Calculations on hexagonal Ti4Sb3Te [No. 194] with DFT-r2SCAN yield a maximum magnetic moment on an individual atom of 0.90 μB, a magnetisation μ0M of 0.00 T, an absolute value of the spin polarization at EF of 0.00 % and an energy of the lowest non-ferromagnetic order relative to the ferromagnetic state of -42 meV per magnetic atom. With the study of a defect in HSE06 (with r2SCAN's lattice and size correction), we obtain for a V_{O} center in monoclinic LiCd2GaO4 [No. 7] an EC − ED (HSE06) of 0.86 eV and a depth of the deepest anion vacancy level from the nearest band edge (HSE06) of 0.86 eV.